Calculated properties

| Formula | Case | Functional | Remark | Result |
|---|---|---|---|---|
| TiN (100), bare | reaction [C6H5N]H* + MoF6 → [C6H5N]MoF5* + HF at a full inhibitor layer of aniline (bound by aniline → C6H6N* + ½ H2; 4.5 per nm²), less one molecule per cell,, supercell area of 1.78 nm² | rev-vdW-DF2//r2SCAN+rVV10 | not checked against measurements; the top may be a constrained point on the way into the layer | transition-state energy relative to the separated reactants -0.79 eV |
| amorphous Al₂O₃ with 7.2 OH per 100 Å² of surface | reaction Mo(CO)6 → Mo(CO)5* + CO at a full inhibitor layer of acetylacetone (enol) (bound by Hacac + OH* → C5H7O2* + H2O; 3.6 per nm²), supercell area of 1.11 nm² | r2SCAN+rVV10 | not checked against measurements; a surface atom is drawn up, over an unknown barrier; an unconfirmed saddle; one patch of a glass that a learned potential made; the slab has a lower form | transition-state energy relative to the separated reactants 1.54 eV; ΔE‡ (from the adsorbed state) 2.03 eV |
| amorphous SiO₂ with 4.1 OH per 100 Å² of surface | reaction [C2H3O2]* + TiCl4 → Cl* + [C2H3O2]TiCl3 at a full inhibitor layer of acetic acid (bound by AcOH + OH* → C2H3O2* + H2O; 3.4 per nm²), less one molecule per cell,, supercell area of 1.45 nm² | HSE06-D3(BJ)//r2SCAN+rVV10 | not checked against measurements; an unconfirmed saddle; one patch of a glass that a learned potential made; the slab has a lower form | transition-state energy relative to the separated reactants 0.64 eV; ΔE‡ (from the adsorbed state) 1.47 eV |
| clean Ru(0001) surface | reaction Hf(NO3)4 → HfN4O12* (with its ring open) at a full inhibitor layer of butanethiol (bound by BuSH → C4H9S* + ½ H2; 5.7 per nm²), less one molecule per cell,, supercell area of 1.57 nm² | optB88-vdW//r2SCAN+rVV10 | not checked against measurements; from a constrained structure, not a true saddle; the inhibitors move aside, over an unknown barrier; the top may be a constrained point on the way into the layer | transition-state energy relative to the separated reactants -1.24 eV |
| amorphous SiC:H with a hydrogen content of 42 at.% (simulation cell Si₄₀C₄₄H₆₀) | reaction Si-H + HCl → Si-Cl + H2 of one molecule with one Si-H bond, mean of representative bonds, n = 3 | r2SCAN on r2SCAN+rVV10 geometries | barely checked against measurements; the glass is a bond-switching model; probably about 0.2 eV too low, to judge by coupled cluster on molecules | relative TS energy ΔE_TS (w.r.t. the gas-phase reactant and guest-free glass) 2.01 eV; E_act with respect to the molecule's most favorable state next to the bond 1.59 eV |
| NH₂/NH-terminated amorphous Si₃N₄ (4.3 NH₂/nm², 4.3 NH/nm²) | reaction [C5HF6O2]* + Ru(EtCp)2 → EtCp* + [C5HF6O2]Ru(EtCp) (Ru(EtCp)2 = bis(ethylcyclopentadienyl)ruthenium) at a full inhibitor layer of hexafluoroacetylacetone (enol) (bound by Hhfac + NH2* → C5HO2F6* + NH3; 1.7 per nm²), supercell area of 1.16 nm² | rev-vdW-DF2//r2SCAN+rVV10 | not checked against measurements; from a constrained structure, not a true saddle; its edge-sharing tetrahedra may be unusually reactive; one patch of a glass that a learned potential made; the slab has a lower form | transition-state energy relative to the separated reactants 4.54 eV; ΔE‡ (from the adsorbed state) 5.11 eV |
| amorphous HfO₂ with 6.7 OH per 100 Å² of surface | reaction O-H* + HfCl4 → O-HfCl3* + HCl at a full inhibitor layer of (dimethylamino)trimethylsilane (bound by SiMe3(NMe2) + H* → SiC3H9* + C2H7N; 2.5 per nm²), less one molecule per cell,, supercell area of 1.19 nm² | HSE06-D3(BJ)//r2SCAN+rVV10 | not checked against measurements; from a constrained structure, not a true saddle; one patch of a glass that a learned potential made; the products lie above the transition state | transition-state energy relative to the separated reactants -1.20 eV; change in transition-state energy due to the inhibitor (inhibited − uninhibited, most favorable site on each) 0.57 eV |
| bare W(110) | reaction [CH3S]* + Hf(NMe2)4 → NMe2* + [CH3S]Hf(NMe2)3 (Hf(NMe2)4 = tetrakis(dimethylamido)hafnium) at a full inhibitor layer of methanethiol (bound by MeSH → CH3S* + ½ H2; 8.1 per nm²), less one molecule per cell,, 1.48 nm² cell | optB88-vdW//r2SCAN+rVV10 | not checked against measurements; an inhibitor lifts off the surface, over an unknown barrier; from a constrained structure, not a true saddle; the reference layer relaxed to a lower form | transition-state energy relative to the separated reactants 2.46 eV; ΔE‡ (from the adsorbed state) 3.43 eV |
| clean Cu(111) surface | reaction Hf(OtBu)4 → Hf(OtBu)3* + OtBu* (Hf(OtBu)4 = tetrakis(tert-butoxo)hafnium) at a full inhibitor layer of butanethiol (bound by BuSH → C4H9S* + ½ H2; 6.1 per nm²), less one molecule per cell,, supercell area of 1.48 nm² | optB88-vdW//r2SCAN+rVV10 | not checked against measurements; a surface atom is drawn up, over an unknown barrier; from a constrained structure, not a true saddle | transition-state energy relative to the separated reactants 3.14 eV; ΔE‡ (from the adsorbed state) 4.37 eV; change in transition-state energy due to the inhibitor (inhibited − uninhibited, most favorable site on each) 3.90 eV |
| hydroxylated monoclinic ZrO₂(1̄11) with 4.5 bridging OH nm⁻² | reaction O-H* + HfCl4 → O-HfCl3* + HCl at a full inhibitor layer of butylphosphonic acid (bound by BuPO3H2 + OH* → PC4H10O3* + H2O; 4.5 per nm²), less one molecule per cell,, supercell area of 1.33 nm² | HSE06-D3(BJ)//r2SCAN+rVV10 | not checked against measurements; from a constrained structure, not a true saddle; the reference layer relaxed to a lower form; the true top may be higher | transition-state energy relative to the separated reactants 0.03 eV; ΔE‡ (from the adsorbed state) 0.68 eV; change in transition-state energy due to the inhibitor (inhibited − uninhibited, most favorable site on each) 2.84 eV |
| clean Mo(110) surface | reaction [C4H7O]* + Hf(NMe2)4 → NMe2* + [C4H7O]Hf(NMe2)3* (Hf(NMe2)4 = tetrakis(dimethylamido)hafnium) at a full inhibitor layer of butanal (bound by butanal → C4H7O* + ½ H2; 5.9 per nm²), less one molecule per cell,, supercell area of 1.54 nm² | optB88-vdW//r2SCAN+rVV10 | not checked against measurements; from a constrained structure, not a true saddle | transition-state energy relative to the separated reactants 3.30 eV; ΔE‡ (from the adsorbed state) 4.24 eV |
| vitreous Si₂N₂O | reaction Si-O + H2 → Si-H + H-O of one molecule with one Si-O bond, for one representative 1.6 Å Si–O bond, attacked Si coordinated by 3 O and 1 N, leaving O by 2 Si, Si–O–Si angle 145° | rev-vdW-DF2 on r2SCAN+rVV10 geometries | barely checked against measurements; a learned potential made the glass; other bonds change too; probably about 0.2 eV too low, to judge by coupled cluster on molecules; the attacked bond doesn't fully break | relative TS energy ΔE_TS (w.r.t. the gas-phase reactant and guest-free glass) 2.85 eV; E_act with respect to the molecule's most favorable state next to the bond 2.90 eV |